Calculated properties

Compound  Space group  System  Functional  (0/2+) CTL above the VBM [eV]
β-gallium(III) oxide  C2/m, No. 12  O vacancy  DFT (r2SCAN)  1.80